First-principles data

r²SCAN gives CuGe$_2$As$_3$ [Cc] a formation energy of -0.1 eV/atom.

PBEsol+D3(BJ)-ATM predicts that cesium hexafluorotantalate(V) [Fm-3m] (remark: without LO-TO splitting) has a highest zone-center phonon of 683 cm-1.

GGA-PBEsol predicts that Zn$_4$Li$_4$As$_3$P [Cm] has a bulk modulus of 65 GPa.

optB88-vdW predicts that Al$_4$P$_3$As [R-3m] has a calculated band gap of 0.0 eV.

GGA-PBEsol predicts that Pb$_4$MgTe$_2$S$_2$Se [C2/m] has a calculated band gap of 0.4 eV.

mBJ gives SnZrFeLiO$_6$ [R3] (remark: not the ground state; doubtful) a hole mass (harmonic mean over directions) of 2.799 m_e.

LDA+SOC predicts that AlGa$_2$AsSe$_2$S [Cm] has an electron effective mass of 0.10 m_e.

MGGAC gives Sn$_2$HgMgP$_4$ [I-4] a hole mass (harmonic mean over directions) of 0.368 m_e.

HSE06 gives In$_2$Pd [I4/mcm] (+1.6% biaxial strain in the (100) plane) a volume of 21 Å³/atom.

GGA-PBEsol gives Sc3RuGaAl2Ge2 [Amm2] a density of states within about 0.2 eV of the Fermi level of 0.279 states/eV per atom, a shear modulus (Hill average) of 74.25 GPa, a Young's modulus (Hill average) of 182.3 GPa, a Poisson's ratio (Hill average) of 0.228, a longitudinal speed of sound in a polycrystal of 6.207 km/s and a transverse speed of sound in a polycrystal of 3.687 km/s.

PET-OMat-S (machine-learned potential) gives Sc$_2$TeSe$_3$ [P1] (-3% biaxial strain in the (010) plane) (remark: without LO-TO splitting) a highest zone-center phonon of 281 cm-1.

DD-r²SCANH+SOC gives BeMg3SeTeS2 [Cm] a calculated smallest direct gap of 4.111 eV.